DFT (r2SCAN) predicts that tetragonal Pd₂S₃Zn (I-4m2) has a formation energy of -0.59 eV per atom.